First-principles data

Task: estimate the RPBE//r2SCAN+rVV10 result for the etch step (*O)3Si(CH3) + HF(g) + NH3(g) → (*O)2SiF(CH3) + *OH + NH3(g) (HF breaking the Si-O back bond, with NH3 as the proton's relay) on amorphous SiO2 with a surface Si-CH3 density of 4.1 nm⁻² (at the Si that starts bonded to O at 1.62, O at 1.64, O at 1.67 and C at 1.85 Å, whose 1.62 Å bond breaks, 1.45 nm² cell) (remark: not checked against measurements; a better way to the gas may need less; may include the release of crowding strain; one patch of a glass that a learned potential made; one site of one small amorphous model).
Answer: desorption energy E_des of the volatile product 0.10 eV

Q: What does rev-vdW-DF2//r2SCAN+rVV10 give for the reaction GeH4(g) + Cl* → GeH3* + HCl(g) (exchange with a surface group; the two bonds swap partners) at a surface Si atom on Cl-terminated Si(001)-(2×1) (2.36 nm² cell) (remark: not checked against measurements; includes a rearrangement after desorption)?
A: The energy of desorption of the gaseous product is -0.17 eV.

Q: What does ωB97M-V//r2SCAN+rVV10 give for the reaction O-H* + Zr(NMe2)4 → O-Zr(NMe2)3* + HNMe2 (first ligand exchange) on hydroxylated m-HfO2(-111) with 2.3 terminal and 2.3 bridging OH groups per nm² (1.31 nm² cell) (remark: not checked against measurements; includes a rearrangement after desorption)?
A: The energy of desorption of the gaseous product is -0.03 eV.

Task: estimate the ωB97M-V//r2SCAN+rVV10 with a CCSD(T) cluster correction result for the reaction P(SiH3)3(g) + Cl* → P(SiH3)2* + SiH3Cl(g) (exchange with a surface group; the two bonds swap partners) at a surface Ge atom next to Ge on Cl-covered Si(001)-2×1 (2.36 nm² cell) (remark: not checked against measurements; includes a rearrangement after desorption).
Answer: energy of desorption of the gaseous product -0.16 eV

Task: estimate the HSE06-D3(BJ)//r2SCAN+rVV10 result for the etch step *NH2 + *NH → *N + NH3(g) (NH3 forming from NH2 and a neighbouring NH; once the site has reacted with 3 HF) on pristine β-Si3N4(0001) (1.50 nm² cell) (remark: not checked against measurements; the surface is metastable, as it has a lower form).
Answer: ΔE_des of the gaseous product 2.54 eV